{"formula": "LiAl(CO3)2", "sg": "R-3", "xc": "r2SCAN+rVV10", "net magnetic moment μ [μ_B/atom]": 0.00}